Calculated properties

Sc₄Te₅Se (C2/m, #12); r2SCAN+rVV10; ρ_calc 5.23 g cm⁻³; decomposition energy (negative if stable) 90 meV per atom; cohesive energy per atom 4.65 eV per atom; electronic DOS g(E_F) 0.17 per eV per atom
Ta₈Au₂C₇ (P-3m1, #164); r2SCAN; ρ_calc 15.17 g cm⁻³; decomposition energy (negative if stable) 18 meV per atom; cohesive energy per atom 7.85 eV per atom; electronic DOS g(E_F) 0.33 per eV per atom